## gaseous RuCp⁺, singlet, cation of: (cyclopentadienyl)ruthenium
ωB97X-D3(BJ) results
zero-point vibrational energy: 2.339 eV

## perovskite SrTiO3 with 1 Ba for Sr in 4 formula units, (001) film at +1% biaxial strain, space group Pmm2
PBEsol results
remark: not checked against measurements; for one orientation of the dopants; its symmetry isn't settled
strain energy referenced to the fully relaxed, stress-free cell: 6.5 meV per formula unit
avg. in-plane stress (tensile +, compressive −): 1.9 GPa

## B20 RhSi in P213, r2SCAN-optimized geometry
LAK results
ρ₀λ figure of merit in the constant-mean-free-path approximation: 77.5 ×10⁻¹⁶ Ω m²

## [Ni(C3H3O4)(H2O)4]⁺(aq) = [Ni(C3H2O4)(H2O)4](aq) + H⁺(aq), ligand, in any protonation state: malonate
ωB97M-V/C-PCM//B3LYP-D4 with no outer waters and a literature proton hydration energy results
remark: the same calculation in ωB97M-V/SMD missed its lab check
negative base-10 logarithm of the acid dissociation constant at 25 °C: -0.2

## clean (100) surface of MgO, reaction Mg* + Ga(CH3)3(g) → [1 Ga in Mg's place, with 1 CH3 adsorbed]* + Mg(CH3)2(g) at a top Mg atom (originally bonded to 5 O), surface unit cell of 1.41 nm²
RPBE//r2SCAN+rVV10 results
remark: not checked against measurements
conversion-step reaction energy (negative = exothermic): 2.85 eV

## A-La2O3, Si–O complex (Si_La–O_i), charge-state-specific ground-state geometry
HSE06 results
remark: the pair may not be bound; not checked against measurements
formation enthalpy change ΔH_f of the defect (q = +1, E_F = E_VBM) at -1.5% hydrostatic volumetric strain: 123 meV
formation enthalpy change ΔH_f of the defect (q = +1, E_F = E_VBM) at +1.5% hydrostatic volumetric strain: -136 meV
formation enthalpy change of the defect in charge state +1 with -2% equibiaxial strain in the (001) plane, Fermi energy at the valence-band edge: -400 meV
formation enthalpy change of the defect in charge state +1 with +2% equibiaxial strain in the (001) plane, Fermi energy at the valence-band edge: 275 meV
change in defect formation energy at -1% strain under uniaxial stress along [100] for charge state +1, most favorable orientation, Fermi level at the VBM: -38 meV
change in defect formation energy at +1% strain under uniaxial stress along [100] for charge state +1, most favorable orientation, Fermi level at the VBM: -33 meV

## gas-phase reaction Cu(PH3)⁺ → Cu + PH3⁺
ωB97M-V//ωB97X-D3(BJ) results
remark: not checked against measurements
fragmentation energy at 0 K: 4.54 eV

## a-InGaZnO4, nearest metal to an H on metal at an O vacancy holding two H (charge 0)
LAK ΔSCF on r2SCAN geometries results
remark: not checked against measurements; a learned potential made the glass; some sites aren't minima in HSE06; some sites include a lasting rearrangement of the glass
mean shift in Zn 2p core-electron binding energy (ΔCEBE) across 14 sites where the atom is zinc, measured from that element's average in the defect-free film: 0.14 eV
ΔE_B(Zn 2p) relative to the Zn average in the defect-free film (minimum of 14 Zn sites): -0.43 eV
highest zinc 2p binding-energy shift among the 14 sites occupied by zinc, with that element's mean in the defect-free film taken as zero: 0.68 eV
1σ scatter in ΔE_B(Zn 2p) over 14 sites where the atom is Zn: 0.31 eV
ΔE_B(Zn 2p) averaged over the 8 sites with a first coordination shell of 3 O and 1 H, measured from the mean Zn value in the film without defects: 0.20 eV
ΔE_B(Zn 2p) averaged over the 3 sites with a first coordination shell of 4 O and 1 H, measured from the mean Zn value in the film without defects: -0.30 eV

## a free-standing (011) film of 8 cation layers cut from polar orthorhombic (Pca21) ZrO2, polar axis c, with 2 × (F⁻ added on the positive face and O replaced by F on the negative face) per 38 Å² cell
r2SCAN+rVV10 results
remark: not checked against measurements; it may have no barrier to the lower form; only metastable
mean d(M–O_3c) at the P⁻ surface: 2.14 angstrom
mean Bader charge on O atoms coordinated to 3 cations on the negatively poled surface: -1.30 e

## amorphous multicomponent oxide with In, Ga and Zn cations in a mole ratio of 3:1:2, O atom (bonded to 2 Ga and 2 Zn; 3.57 Å from the defect) at an O vacancy holding two H (charge 0; as two H on metals; the missing O was bonded to 2 In, 1 Ga and 1 Zn; nearest metals In at 2.1 Å, In at 2.1 Å, Ga at 2.3 Å, Zn at 2.8 Å and Ga at 3.3 Å)
HSE06 on r2SCAN geometries results
remark: such values missed their lab check; a learned potential made the glass; includes a lasting rearrangement of the glass
nuclear quadrupole coupling constant C_Q of ¹⁷O: -3.69 MHz

## gas-phase reaction Ag(OMe) → Ag + OMe
a collision-limit estimate on PBE0-D3(BJ) results
remark: not checked against measurements
log10 of the upper limit to the high-pressure-limit rate constant (s⁻¹) at 200 °C: -0.9
log10 of the upper limit to the high-pressure-limit rate constant (s⁻¹) at 300 °C: 2.0
log10 of the upper limit to the high-pressure-limit rate constant (s⁻¹) at 400 °C: 4.0

## a stack of α-In2Se3-type In2S3 (fourfold side down), α-In2Se3-type In2S3 (fourfold side up) and α-In2Se3-type In2S3 (fourfold side up) (bottom to top) in AbBcA BaCcB CbAaC stacking, sites lettered from the bottom, anions in capitals
optB86b-vdW results
remark: not checked against measurements; rough, as the gap is nearly or fully closed
average electrostatic potential at the atoms of layer 2 relative to those of layer 1 (layers numbered from the bottom): -76.3 mV
average electrostatic potential at the atoms of layer 3 relative to those of layer 2 (layers numbered from the bottom): 1144.2 mV

## substitutional H_O in the a-SiO2-based stack between Ru(0001) electrodes, O excess 1.1 nm⁻², 1.3 Å from the terminating plane of the electrode at interface 1, local bonding 1 Ru + 1 Si, density per area 10.5×10¹³ cm⁻²
HSE06 results
remark: one site in one model; the defect moves or rebonds away from this site; run without spin; not checked against measurements
E^f at E_F of the metal electrode, vs. H2 and O2 molecules: 2.73 eV

## alpha-cristobalite SiO2 (101) surface, single silanol coverage 4.9 /nm², reaction O-Si(nPr)Cl2* + H → O-SiCl2* + C3H8 (ligand's removal by a hydrogen atom; following O-H* + Si(nPr)Cl3 → O-Si(nPr)Cl2* + HCl; the grafted Si is bonded to one O of the surface), surface cell area 1.63 nm²
transition-state theory on r2SCAN+rVV10 results
remark: not checked against measurements
log10 of the number of barrier crossings per second per free site from the gas at 1 Torr, 100 °C: -8.5
log10 of the number of barrier crossings per second per free site from the gas at 1 Torr, 200 °C: -5.5
log10 of the number of barrier crossings per second per free site from the gas at 1 Torr, 300 °C: -3.6
log10 of the number of barrier crossings per second per free site from the gas at 1 Torr, 400 °C: -2.3

## alpha-Al2O3 in R-3c, interstitial Ir, net spin 1 μB at charge 0 and 0 μB at charge -1, in a metastable form at charge 0
DD-r2SCAN results
remark: one charge is never the lowest (negative U); such barriers missed their lab check, and real ones can be far lower
classical electron-capture energy barrier from the crossing of the configuration-coordinate curves, initial charge 0: 1.84 eV
non-radiative electron-capture barrier by Marcus theory, starting from charge state 0: 0.55 eV

## gas-phase dissociative electron attachment e⁻ + MoCl4(OEt) → MoCl4 + OEt⁻
r2SCAN-D4//ωB97X-D3(BJ) results
remark: not checked against measurements
thermochemical threshold at 0 K: 0.82 eV

## ZrHfO4 in Pc, Zr vacancy defect (VZr), polar orthorhombic phase, Hf and Zr in alternate (001) planes, charge -1, spin 1/2, about C1 symmetry, nucleus: Hf with 7 O at 2.02 to 2.39 Å, 2.39 Å from the atom with the most spin
PBEsol on HSE06 geometries results
remark: the state is in doubt
N↑ − N↓ in the atom's Voronoi cell: 0.001 electrons

## dimerized (100) face of Si0.5Ge0.5 (2×1 reconstruction, every dimer atom singly H-terminated), reaction Mo(CO)6 → Mo(CO)5* + CO, cell footprint 1.22 nm², gas pressure set to 10 Pa
transition-state theory on ωB97M-V//r2SCAN+rVV10 results
remark: not checked against measurements; one random arrangement of the alloy
E_a,des of the gaseous product at 250 °C (Arrhenius): 0.15 eV
log10 k in s⁻¹ for the product desorption step at 250 °C: 12.4

## ScAl3 in Pm-3m, Cr on Al's site at the superlattice intrinsic stacking fault on (111), R = 1/3[-1-12]
RPBE on r2SCAN geometries results
remark: not checked against measurements
segregation energy at the site closest to the fault plane (negative = bound): -0.166 eV

## an adlayer of CoCp on Co/Si-terminated CoSi(100), 1.17 nm² cell
r2SCAN+rVV10//rev-vdW-DF2 results
remark: not checked against measurements; the energy of spin polarization is rev-vdW-DF2's; the slab's lower magnetic state isn't used
average formation energy per adsorbate at a coverage of 0.9 nm⁻², relative to bulk Co and gas-phase CH4 and H2: 5.01 eV
average formation energy per adsorbate at a coverage of 1.7 nm⁻², relative to bulk Co and gas-phase CH4 and H2: 5.03 eV
average formation energy per adsorbate at a coverage of 2.6 nm⁻², relative to bulk Co and gas-phase CH4 and H2: 5.21 eV
average formation energy per adsorbate at a coverage of 3.4 nm⁻², relative to bulk Co and gas-phase CH4 and H2: 5.31 eV
average formation energy per adsorbate at a coverage of 4.3 nm⁻², relative to bulk Co and gas-phase CH4 and H2: 5.90 eV

## the reaction Ru(chd)(CO)3* → Ru(cyclo[CH2CHCHCHCHCH])(CO)3* + H* on Ru(0001) precovered with 5.0 O per nm², 1.59 nm² cell, chd: 1,3-cyclohexadiene
harmonic transition-state theory on RPBE//rev-vdW-DF2 results
remark: the barrier may be too high, as the path starts above the reactants' lowest state; may be too fast, as any rise to the separated fragments isn't counted
decadic logarithm of the forward rate coefficient in s⁻¹ at 200 °C: 2.7
decadic logarithm of the forward rate coefficient in s⁻¹ at 300 °C: 4.7
decadic logarithm of the forward rate coefficient in s⁻¹ at 400 °C: 6.2
log10 of the reactive uptake coefficient at 300 °C, excluding site blocking by the layer: -14.2

## gallium zinc oxide (amorphous, 5 Ga per 1 Zn), O atom (bonded to 2 Ga and 1 Zn; 3.10 Å from the defect) at an O vacancy holding one H (charge -1; as H on metal; the missing O was bonded to 2 Ga and 2 Zn; nearest metals Ga at 1.4 Å, Ga at 1.7 Å, Ga at 2.1 Å, Ga at 3.0 Å and Ga at 3.6 Å)
HSE06 on r2SCAN geometries results
remark: such values missed their lab check; a learned potential made the glass; metals trap two of the electrons, and in HSE06 such forms are almost never as stable as charge +1
nuclear quadrupole coupling constant C_Q of ¹⁷O: 6.04 MHz

## a-HfO2 (6.7 OH/nm²), tetrakis(tert-butoxo)hafnium adsorbed on a full inhibitor layer of acetylacetone (enol) (bound by Hacac + OH* → C5H7O2* + H2O; 3.3 per nm²), cell footprint 1.19 nm², gas pressure set to 10 Pa
transition-state theory on HSE06-D3(BJ)//r2SCAN+rVV10 results
remark: not checked against measurements; crowded by its periodic images; one patch of a glass that a learned potential made; with estimated vibrations
log10 of the equilibrium fractional coverage by the intact molecule at 250 °C, ignoring reactions: -7.5

## cubic BN, Si–vacancy complex (SiB–VN), charge -2, atom: B with 3 N at 1.57 to 1.62 Å and 1 Si at 1.94 Å, 1.9 Å from the defect
HSE06 ΔSCF on r2SCAN geometries results
remark: such values missed their lab check, which had only other elements
ΔBE(B 1s) vs. defect-free bulk: -3.76 eV

## clean Cu(111), ordered monolayer of the sulfonic acid C12H26O3S (R-SO3H → RSO3* + ½ H2, R = dodecyl), molecular coverage 5.21 nm⁻², 2 per periodic cell
rev-vdW-DF2 results
tail gauche bond count: 0 per cell
⟨N_bonds⟩ (molecule–surface): 2.5 per molecule
mean d(O_mol–Cu_surf): 2.09 angstrom

## amorphous Ru20Al80 (a-Ru20Al80), amorphized by a melt-quench cycle
PBEsol results
remark: a learned potential made the glass
shortest Ru–Ru distance: 2.75 angstrom
minimum Ru–Al nearest-neighbour separation: 2.36 angstrom
shortest Al–Al distance: 2.50 angstrom

## TiO2:Y (α-PbO2 structure, 2 Y_Ti and 1 V_O in the 16-f.u. cell), minimum-energy configuration among those examined, at zero applied stress
LDA results
remark: the same calculation in r2SCAN+rVV10 missed its lab check; the rutile cell is partly reconstructed; the rutile cell can't hold a distortion that may lower it; the α-PbO2-type cell is partly reconstructed; these methods wrongly put other TiO2 phases below rutile; the α-PbO2-type cell's phonons weren't tested
ΔE vs. rutile: -56.5 meV per formula unit

## AlN, N self-interstitial (N_i), charge +3, atom: Al with 3 N at 1.81 Å, 2.4 Å from the defect
r2SCAN ΔSCF results
remark: such values missed their lab check, which had only other elements
ΔBE(Al 2p) vs. defect-free bulk: 2.19 eV
Al 2p BE shift due to initial-state effects, relative to the perfect lattice: 2.19 eV
screening contribution to the Al 2p binding-energy shift with respect to the pristine crystal: 0.00 eV

## O vacancy in amorphous In–Ga–Zn–O with a cation ratio In:Ga:Zn of 2:3:1, mean over samples, Fermi level at the conduction band minimum, against ½O2
HISS results
remark: a learned potential made the glass; not checked against measurements
combined formation (lowest) and long-range migration energy, E_f + E_b, in the +2 charge state: 4.67 eV

## thermal ALD, film: NbSi2, starting surface: NbSi2(10-12), Si-terminated, pulse sequence: NbF5, SiH3Cl, doses: 10 Pa for 2 s then 100 Pa for 10 s, with 5 s purges
a mean-field microkinetic model on r2SCAN+rVV10//rev-vdW-DF2 (worse than guessing on published processes) results
remark: this model missed its lab check; some by-products' volatility is assumed; saturation is unsure, as dense layers rebuild the surface; no growth of NbSi2, with solid Nb3Cl7 favoured; that may be false, as this functional puts deposition too far uphill; not yet steady
net growth per cycle (GPC) of Nb at 100 °C: 0.0092 atoms/nm²
net growth per cycle (GPC) of Si at 100 °C: 0.0055 atoms/nm²

## an isolated pair of neutral Cr and Ta atoms, lowest electronic state found, classical scattering by the repulsive part of the potential, by centre-of-mass energy
scalar-relativistic LDA results
remark: not checked against measurements
transport cross section at 100 eV: 3.74 Å²
transport cross section at 300 eV: 2.52 Å²
transport cross section at 1000 eV: 1.49 Å²
transport cross section at 3000 eV: 0.815 Å²

## reactant complex of the gas-phase ligand exchange ScCp2Cl + BH3 → ScHCp2 + BH2Cl, total electron spin 0
ωB97X-D3(BJ) results
r_Sc–Cl (bond cleaved in the reaction): 2.35 angstrom
Mayer bond order (MBO) of the Sc–Cl bond cleaved during the reaction: 1.05
r_B–H (bond cleaved in the reaction): 1.25 angstrom
Mayer bond order (MBO) of the B–H bond cleaved during the reaction: 0.65
Sc–H distance (bond formed in the reaction): 1.95 angstrom
MBO of the Sc–H bond that forms in the reaction: 0.32